PdBiAs (P213), (001) surface, 6.3 Å film by PET-MAD-S 1.6 (machine-learned potential) → surface energy γ 0.61 J m-2
TiVGe (P4/nmm) by BLYP → electronic DOS in a window of about ±0.2 eV centered on the Fermi energy 0.611 states/eV per atom
YIr2Si2 (Cmme), Ta-for-Y substitution (Ta(Y)), 1 in every 6 substituted by LAK (remark: doubtful: it includes the strain energy of another functional's geometry) → substitution energy E_sub 2.89 eV
BaMnP2Se8 (P-3), (10-10) slab, 15.8 Å thick film by GGA-PBEsol → total magnetic moment per atom 0.25 μB/atom
half-Heusler MgPdSb, (110) slab, 11.1 Å thick film by rMGGAC → work function φ 4.32 eV
MgFe2 (P63/mmc), neutral Fe-on-Mg antisite, 36-atom cell, Mg-rich by GGA-PBEsol → E_form 0.16 eV
YIrBi (P-62m) by vdW-DF-cx (remark: doubtful: it includes the strain energy of another functional's geometry) → heat of formation -0.61 eV per atom
GaAs (gallium monoarsenide), Re-for-Ga substitution (Re(Ga)), 1 in every 16 substituted by HSE06 (remark: doubtful: it includes the strain energy of another functional's geometry) → substitution energy E_sub 3.17 eV